DFT results

trigonal Nb2N [#162], Cu interstitial migration; RPBE on r²SCAN geometries (remark: not checked against measurements); migration barrier within the (001) plane 1.30 eV; upper limit on the migration energy for diffusion in all three dimensions 2.60 eV; dissolution energy of Cu at the rate-limiting saddle point (reference: bulk copper) 5.44 eV
gas-phase dissociative ionization e⁻ + GeHEt2 → GeHEt + C2H5⁺ + 2 e⁻; PBE0-D3(BJ)//ωB97X-D3(BJ) (remark: not checked against measurements); thermochemical threshold at 0 K 10.16 eV
rhombohedral LaRh3 [#166], structure optimized with r2SCAN; r2SCAN; mean Fermi velocity vF 3.31 ×10⁵ m/s
wurtzite AlN with Sc on 50% of the cation sites, (0001) film at -3% biaxial strain, one quasi-random Al24Sc24N48 cell, single domain; r²SCAN+rVV10 (remark: not checked against measurements); elastic stiffness coefficient c11 (Voigt notation) 297 GPa; elastic stiffness coefficient c12 (Voigt notation) 166 GPa; elastic stiffness coefficient c13 (Voigt notation) 142 GPa; elastic stiffness coefficient c33 (Voigt notation) 190 GPa; elastic stiffness coefficient c44 (Voigt notation) 87 GPa